Calculated properties

Calculations on the removal of one surface atom as AlH(g) on initially bare Al(100), after adsorbing 25.1 H per nm² (1.27 nm² cell) with rev-vdW-DF2//r2SCAN+rVV10 (remark: not checked against measurements; a rebuilt layer, which a real surface needn't reach; an upper bound) yield an energy of removal at the most favourable site found, using surface ligands where any are needed of 2.98 eV.